When Ca<sub>2</sub>AsI [R-3m, rhombohedral] (light: 450, lifetime: 1, gap: G0W0, bands: semilocal) is calculated with AMSET (on r2SCAN's bands), the electron mobility in the cell is 25.5 cm² V⁻¹ s⁻¹ and the μ<sub>p</sub> in the cell is 7.0 cm² V⁻¹ s⁻¹. When the scandium tantalum nitride ScTa<sub>3</sub>N<sub>6</sub> [Ibca, orthorhombic] is calculated with r2SCAN, the enthalpy of formation is -1.44 eV per atom. When magnesium tin nitride [R-3m, rhombohedral] is calculated with r2SCAN, the shear modulus G is 131 GPa and the Young's modulus of elasticity is 315 GPa. We ran r2SCAN+U on the nickel titanium molybdenum oxide NiTiMoO<sub>6</sub> [P-42<sub>1</sub>m, tetragonal] (remark: the magnetic order is undecided) and found that its magnetic moment is 0.22 μB per atom. We ran r2SCAN on the lanthanum scandium germanide La<sub>3</sub>ScGe<sub>3</sub> [R3c, rhombohedral] and found that its magnetic moment is 0.00 μB per atom. When the gallium selenide Ga<sub>6</sub>Se [P-3m1, trigonal] is calculated with r2SCAN, the magnetic moment is 0.00 μB per atom. We ran r2SCAN on Sr3WCr2MnCu2 [P-3m1] and found that its calculated density is 5.12 g/cc, its decomposition energy (negative if stable) is 67 meV per atom, its cohesive energy is 3.46 eV per atom and its D(E<sub>F</sub>) is 0.34 per eV per atom. When the copper vanadium oxide Cu<sub>2</sub>VO<sub>5</sub> [P-1, triclinic] is calculated with r2SCAN, the volume is 11.0 A^3/atom. We ran r2SCAN on the manganese vanadium nitride MnVN [P4/nmm, tetragonal] and found that its shear modulus G is 131 GPa and its Young's modulus of elasticity is 315 GPa. When Cr<sub>2</sub>CdSeS<sub>3</sub>(100) surface [Imm2, orthorhombic] is calculated with r2SCAN, the surface energy σ is 1.11 J/m2. When Cu2CrO5 [C2/c] is calculated with r2SCAN+U, the volume is 11.5 A^3/atom. When Ag3ScZrTe5 [P21/m] is calculated with r2SCAN, the theoretical direct gap E<sub>g</sub>^dir is 0.24 eV. We ran r2SCAN on intermetallic Fe<sub>4</sub>Co<sub>3</sub>Ni [P2/m, monoclinic] and found that its enthalpy of formation is -0.17 eV per atom. We ran r2SCAN+rVV10 on Ag2MnSe3S [P21/m] and found that its magnetic moment is 0.00 μB per atom. When Y2Cr2S5 [Pbca] is calculated with r2SCAN+rVV10, the maximum local magnetic moment is 3.41 μB, the saturation magnetization is 0.00 T and the energy by which FM order is favored over the best competing order is -32 meV per magnetic atom. When holmium oxide chloride [R-3m, rhombohedral] is calculated with HSE06 (remark: 4f levels left out), the theoretical direct gap E<sub>g</sub>^dir is 6.39 eV.